DFT results

compound; space group; case; theory; remark; result
3C-SiC; -; Cr_Si center, 3C polytype, charge +1, spin 1/2, about D2d symmetry, nucleus: Si with 4 C at 1.88 to 1.89 Å, 4.36 Å from the atom with the most spin, mean of 4 alike; r2SCAN on HSE06 geometries; the isotropic part lacks core polarization; "isotropic ²⁹Si hyperfine coupling a -1.16 MHz; axial ²⁹Si hyperfine coupling b (A∥ = a + 2b) -0.25 MHz"
ordered Hf0.5Zr0.5O2; #7; nearest-neighbor Sr_Hf–N_O pair, polar orthorhombic phase, Hf and Zr in alternate (001) planes, charge 0, spin 1/2, on the O site with 2 Hf and 1 Zr at a mean 2.11 Å, about C1 symmetry, nucleus: Hf with 7 O at 1.99 to 2.64 Å and 1 N at 2.17 Å, 2.17 Å from the atom with the most spin; PBEsol on HSE06 geometries; the isotropic part lacks core polarization; "isotropic ¹⁷⁷Hf hyperfine coupling a -13.5 MHz; axial ¹⁷⁷Hf hyperfine coupling b (A∥ = a + 2b) 0.91 MHz"
MgF2 surface with (110) orientation; -; reaction Mg* + 2 F* + iPrOH(g) → Mg vacancy + MgF(OiPr)(g) + HF(g) at a top Mg atom (originally bonded to 5 F), 1.58 nm² supercell; HSE06-D3(BJ)//r2SCAN+rVV10; r2SCAN+rVV10 missed its lab check on which materials etch; overall reaction energy per atom removed 6.57 eV
bare GaAs(110); -; etch step CH3Cl(g) → CH3 (on 1 As) + Cl (on 1 Ga) (CH3Cl breaking its C-Cl bond), 1.35 nm² cell; transition-state theory on r2SCAN+rVV10; not checked against measurements; "log10 of the rate of crossing the barrier in s⁻¹ (from the gas at 1 Torr, per free site, 25 °C) 0.0; log10 of the rate of crossing the barrier in s⁻¹ (from the gas at 1 Torr, per free site, 250 °C) 0.8; log10 of the rate of crossing the barrier in s⁻¹ (from the gas at 1 Torr, per free site, 600 °C) 1.5; log10 of the rate constant of crossing the barrier in s⁻¹ (from the adsorbed state, 25 °C) 1.6; log10 of the rate constant of crossing the barrier in s⁻¹ (from the adsorbed state, 250 °C) 5.8; log10 of the rate constant of crossing the barrier in s⁻¹ (from the adsorbed state, 600 °C) 8.1"
aqueous-phase Si–N bond cleavage by H2O in the silicon nitride model cluster Si(NHSiH3)(NH2)2-NHSiH3; -; associative reaction in pure water with 3 more waters included explicitly; ωB97M-V/C-PCM//B3LYP-D4; this method missed its lab check; "Gibbs energy of the fourth intermediate relative to the separated reactants (adduct, 25 °C) 27.7 kJ/mol; Gibbs energy of the fifth intermediate relative to the separated reactants (adduct, 25 °C) 33.1 kJ/mol"
hafnon (HfSiO4); -; Si_Hf center, M_tot = 1 μ_B at q = +1, M_tot = 0 μ_B at q = 0; HISS + one-dimensional multiphonon theory with HSE06 coupling; "the same atoms are lower as another defect; such values missed their lab check badly, and real capture can be far faster"; direct multiphonon capture cross-section at 300 K (hole capture at charge 0) 3.6e-15 cm²
slab model of the orthorhombic Pca21 HfO2 (111) surface (free-standing, 6 cation layers); -; polarization along c, 1 OH⁻ adsorbed on the positive surface and 1 H⁺ on the negative surface per 45 Å² cell; r2SCAN+rVV10; not checked against measurements; "mean bond length of O bound to 2 cations (at the polarization's positive face) 2.02 Å; mean Bader charge of O bound to 2 cations (at the polarization's positive face) -1.28 e; mean bond length of O bound to 3 cations (at the polarization's positive face) 2.16 Å; mean Bader charge of O bound to 3 cations (at the polarization's positive face) -1.33 e; mean bond length of O bound to 4 cations (at the polarization's positive face) 2.18 Å; mean Bader charge of O bound to 4 cations (at the polarization's positive face) -1.34 e"
amorphous InGaZnO4 with 6.9 OH per nm²; -; band of the O-H stretch of OH bonded to Ga and Mo (one mode per cell) at the reacting site before the step O-MoO2Cl* + H2O → O-MoO2(OH)* + HCl (earlier: MoO2Cl2 binds at O-H and loses Cl as HCl), 1.2 nm² cell; r2SCAN+rVV10; "not checked against measurements; one small patch, and a learned potential made the glass"; infrared intensity (per cell, field normal to the surface) 18 km/mol